compound; space group; method; remark; E_form [eV atom⁻¹]
monoclinic CuZnGaS₃ (copper zinc gallium sulfide); Cm; DFT-PBEsol; -; -0.67
orthorhombic MnFe₃Co₃ intermetallic; Fmm2; DFT (LDA); doubtful: it includes the strain energy of another functional's geometry; 0.10
monoclinic Sc₂Ni₃SnGe (scandium nickel tin germanide); Pm; DFT-PBEsol; -; -0.66
monoclinic Sn₃Ge₂Si; Cm; DFT-PBEsol; -; 0.05
In2AlAs3; C2; r2SCAN+D3(BJ); -; -0.44
tetragonal Hf₄MoPd₃ intermetallic; P4/mmm; vdW-DF-cx; doubtful: it includes the strain energy of another functional's geometry; -0.52
Cs2YbCl4; I4/mmm; DFT-HSE06; -; -2.32
Pb2MgGeSe2S2; C2; rSCAN; -; -0.72
orthorhombic YCu₂Zn intermetallic; Pnma; MACE-MPA-0 (machine-learned potential); -; -0.28
tetragonal ordered Cd₀.₈Hg₀.₂Se₀.₂Te₀.₈; I4̄; DFT-r2SCAN; -; -0.53
tetragonal BaAu₂AgGa intermetallic; I4̄m2; r2SCAN+SOC; doubtful: it includes the strain energy of another functional's geometry; -0.50
monoclinic LuBiO₄ (lutetium bismuth oxide); C2/c; r2SCAN+D4; -; -2.24
rhombohedral Ru₂Te₃ (ruthenium telluride); R3̄; PET-OMat-S (machine-learned potential); -; -0.11
rhombohedral ordered In₀.₂₅Al₀.₇₅As₀.₅Sb₀.₅; R3m; MS-PBEl; doubtful: it includes the strain energy of another functional's geometry; -0.27
rhombohedral KScSe₂ (potassium scandium selenide); R3m; DFT-r2SCAN; -; -1.87
MgGdAg; P-62m; DFT-r2SCAN; "not the ground state; doubtful: it relaxed to a cell whose proportions differ from the given one's by over 8%"; -0.25
cubic Zn₃PbSe₄ (zinc lead selenide); Pm3̄m; DFT-PBEsol; -; -0.32
monoclinic KAuBr₃ (potassium gold bromide); C2/m; optB88-vdW; doubtful: it includes the strain energy of another functional's geometry; -1.09
orthorhombic Mg₂Ag₂BiSb (magnesium silver bismuth antimonide); Imma; DFT-PBEsol; -; -0.18
cubic BeCd₃Se₄ (beryllium cadmium selenide); P4̄3m; r2SCAN-L; -; -0.71
hexagonal Mg₂RuIn intermetallic; P6₃/mmc; MACE-MPA-0 (machine-learned potential); -; -0.08
rhombohedral La₂RhSe (lanthanum rhodium selenide); R3̄m; PET-OMat-S (machine-learned potential); -; -1.30
tetragonal Ba₂Ca₂Ag₄TeS₃F₄; I4mm; mBEEF; doubtful: it includes the strain energy of another functional's geometry; -2.14
orthorhombic ordered Ga₀.₂Al₀.₈N; Immm; PET-OMAD-S (machine-learned potential); -; -1.14
monoclinic Ba₂Pt₂In intermetallic; C2/c; r2SCAN+D3(BJ)-ATM; doubtful: it includes the strain energy of another functional's geometry; -0.85
tetragonal MnAlSi (manganese aluminum silicide); P4/nmm; optB86b-vdW; doubtful: it includes the strain energy of another functional's geometry; -0.31
monoclinic KAlSeS; C2; PBEsol+D3(BJ); -; -1.29
triclinic RhCo₂NiAg₂ intermetallic; P1; DFT-HSE06; doubtful: it includes the strain energy of another functional's geometry; 0.08
tetragonal Cs₂CuAuCl₆ (cesium copper gold chloride); I4/mmm; DFT-PBEsol; -; -1.18
monoclinic Na₂PdNiO₄ (sodium palladium nickel oxide); P2/m; BLYP; doubtful: it includes the strain energy of another functional's geometry; -1.11
trigonal ordered Zr₀.₂₅Ti₁.₇₅O; P3m1; SevenNet-l3i5 (machine-learned potential); -; -1.82
trigonal Li₆SnSi₂F₁₈; P3; DFT-HSE06; -; -3.13